First-principles data

Crystal	Space group	System	measured	Functional	Result
BaLaInTiO6	R3	-	-	r2SCAN	ρ 6.59 g cm⁻³; E_compound − E_competing phases 24 meV atom⁻¹; cohesive energy per atom 6.09 eV per atom
orthorhombic Sr5Sn2P6	Pbam, orthorhombic	-	-	r2SCAN	ρ 4.05 g cm⁻³; E_compound − E_competing phases 0 meV atom⁻¹; cohesive energy per atom 3.79 eV per atom
K2NH2	C2	-	-	r2SCAN+rVV10	ρ 1.19 g cm⁻³; E_compound − E_competing phases 46 meV atom⁻¹; cohesive energy per atom 2.58 eV per atom; electronic DOS g(E_F) 0.18 per eV per atom
tetragonal Hf2CuAl9	P4/mmm, tetragonal	-	-	r2SCAN	ρ 5.71 g cm⁻³; E_compound − E_competing phases 74 meV atom⁻¹; cohesive energy per atom 4.35 eV per atom; electronic DOS g(E_F) 0.42 per eV per atom
cubic La3Bi5O12	I2_13, cubic	-	-	r2SCAN+U	ρ 7.77 g cm⁻³; E_compound − E_competing phases 113 meV atom⁻¹
Pd5Tl3	Pmma	-	-	r2SCAN	ρ 12.86 g cm⁻³; cohesive energy per atom 3.59 eV per atom; electronic DOS g(E_F) 0.329 per eV per atom
cubic Lu3Sb5O12	I-43m, cubic	-	-	r2SCAN	ρ 7.26 g cm⁻³; E_compound − E_competing phases -39 meV atom⁻¹; cohesive energy per atom 5.37 eV per atom
Zr3NS4	R-3m	-	-	r2SCAN	ρ 4.29 g cm⁻³; E_compound − E_competing phases 138 meV atom⁻¹; cohesive energy per atom 5.95 eV per atom; electronic DOS g(E_F) 0.17 per eV per atom
cubic TiWTc2	Fm-3m, cubic	-	-	r2SCAN	ρ 11.91 g cm⁻³; E_compound − E_competing phases -130 meV atom⁻¹; cohesive energy per atom 6.75 eV per atom; electronic DOS g(E_F) 0.26 per eV per atom
hexagonal lanthanum trifluoride	P6_3/mmc, hexagonal	spin-restricted	LaF3 (P-3c1): cohesive energy 6.13 eV per atom (heats of formation); LaF3 (hexagonal, P-3c1): density 5.9 g/cm³ (298 K)	r2SCAN	ρ 5.93 g cm⁻³; cohesive energy per atom 6.12 eV per atom
tetragonal ordered W0.8Mo0.2	I4/m, tetragonal	-	-	r2SCAN	ρ 17.41 g cm⁻³; E_compound − E_competing phases 3 meV atom⁻¹; cohesive energy per atom 7.50 eV per atom; electronic DOS g(E_F) 0.41 per eV per atom
monoclinic Hf12O23	Cm, monoclinic	spin-restricted	-	r2SCAN	ρ 8.30 g cm⁻³; cohesive energy per atom 7.73 eV per atom
TiNi5Pt5ZnAl8	I-4	-	-	r2SCAN	ρ 9.98 g cm⁻³; E_compound − E_competing phases 51 meV atom⁻¹; cohesive energy per atom 5.13 eV per atom; electronic DOS g(E_F) 0.43 per eV per atom
BaAg2GeS4	I222	-	BaAg2GeS4 (tetragonal, I-42m): density 4.898 g/cm³ (calculated from X-ray cell)	r2SCAN	ρ 4.81 g cm⁻³; cohesive energy per atom 3.85 eV per atom
LiZnGa3As4	P-42m	-	-	r2SCAN	ρ 5.13 g cm⁻³; E_compound − E_competing phases 53 meV atom⁻¹; cohesive energy per atom 3.02 eV per atom
monoclinic LiTiTa3N5	C2/m, monoclinic	-	-	r2SCAN	ρ 11.11 g cm⁻³; E_compound − E_competing phases 17 meV atom⁻¹; cohesive energy per atom 6.88 eV per atom; electronic DOS g(E_F) 0.04 per eV per atom
tetragonal Sr5Sc2Nb3Te5	I4/mmm, tetragonal	-	-	PBEsol	ρ 5.29 g cm⁻³; E_compound − E_competing phases 65 meV atom⁻¹; electronic DOS g(E_F) 0.56 per eV per atom
Ba7Nb2O12	P2/c	-	-	r2SCAN	ρ 5.85 g cm⁻³; E_compound − E_competing phases 20 meV atom⁻¹; cohesive energy per atom 5.93 eV per atom
monoclinic Cs2Sc2Ti3O10	C2/c, monoclinic	-	-	r2SCAN+U+rVV10	ρ 4.81 g cm⁻³; E_compound − E_competing phases 55 meV atom⁻¹
tetragonal Ac2RuRhGe2	P-4m2, tetragonal	-	-	PBEsol	ρ 9.71 g cm⁻³; electronic DOS g(E_F) 0.39 per eV per atom
NiHf3S6	P31m	-	-	r2SCAN	ρ 6.55 g cm⁻³; E_compound − E_competing phases 2 meV atom⁻¹; cohesive energy per atom 5.77 eV per atom
rhombohedral Hf2CN	R-3m, rhombohedral	-	-	r2SCAN	ρ 13.20 g cm⁻³; E_compound − E_competing phases 9 meV atom⁻¹; cohesive energy per atom 7.90 eV per atom; electronic DOS g(E_F) 0.22 per eV per atom
hexagonal TiWN2	P-6m2, hexagonal	-	-	r2SCAN	ρ 10.89 g cm⁻³; cohesive energy per atom 6.71 eV per atom; electronic DOS g(E_F) 0.145 per eV per atom
cubic ScTaC	F-43m, cubic	-	-	r2SCAN	ρ 8.63 g cm⁻³; E_compound − E_competing phases 77 meV atom⁻¹; cohesive energy per atom 7.10 eV per atom; electronic DOS g(E_F) 0.35 per eV per atom
tetragonal TaCoIr2	P4/mmm, tetragonal	-	-	r2SCAN	ρ 18.40 g cm⁻³; E_compound − E_competing phases 5 meV atom⁻¹; cohesive energy per atom 7.27 eV per atom; electronic DOS g(E_F) 0.47 per eV per atom
trigonal AlSiTe3	P-31m, trigonal	-	-	r2SCAN+rVV10	ρ 4.99 g cm⁻³; E_compound − E_competing phases -15 meV atom⁻¹; cohesive energy per atom 3.54 eV per atom
rhombohedral CoAl7O12	R-3, rhombohedral	-	-	r2SCAN	ρ 4.29 g cm⁻³; E_compound − E_competing phases 13 meV atom⁻¹; cohesive energy per atom 6.25 eV per atom
monoclinic K2CuV2O6(O2)	Pc, monoclinic	-	-	r2SCAN+U	ρ 2.95 g cm⁻³; E_compound − E_competing phases 70 meV atom⁻¹
Li2Mg3BeIn2Te8	P-4	-	-	r2SCAN+rVV10	ρ 4.45 g cm⁻³; E_compound − E_competing phases 17 meV atom⁻¹; cohesive energy per atom 3.17 eV per atom
Rb3Pd9Ge4Si2	Cmcm	-	-	r2SCAN	ρ 7.54 g cm⁻³; E_compound − E_competing phases 47 meV atom⁻¹; cohesive energy per atom 4.01 eV per atom; electronic DOS g(E_F) 0.16 per eV per atom
tetragonal ordered Ba0.5Sr0.5CN2	P4/nbm, tetragonal	-	-	r2SCAN	ρ 4.19 g cm⁻³; E_compound − E_competing phases 20 meV atom⁻¹; cohesive energy per atom 5.72 eV per atom
orthorhombic TaCoB3	Cmcm, orthorhombic	-	-	r2SCAN	ρ 10.52 g cm⁻³; cohesive energy per atom 6.80 eV per atom; electronic DOS g(E_F) 0.238 per eV per atom